DFT results

| formula | symmetry | system | functional | distance between the Ta-N neighbours that the load stretches most (at 17.5% shear strain) [Å] | distance between the Ta-N neighbours that the load stretches most (at 21% shear strain) [Å] | distance between the Ta-N neighbours that the load stretches most (at 24.5% shear strain) [Å] | distance between the Ta-N neighbours that the load stretches most (at 28% shear strain) [Å] | distance between the Ta-N neighbours that the load stretches most (at 31.5% shear strain) [Å] |
|---|---|---|---|---|---|---|---|---|
| tantalum(III) nitride (TaN) | P$\bar{6}$m2 | WC-type structure, in shear on (10-10) along [-12-10], other stresses relaxed | r²SCAN | 2.313 | 2.329 | 2.344 | 2.354 | 2.362 |